Simulation summary

Calculations on BiNiON (P4/nmm) with r²SCAN yield an enthalpy of formation of -0.17 eV/atom. Calculations on Ni12In3Sb (P4/mmm) with r²SCAN yield an enthalpy of formation of -0.06 eV/atom.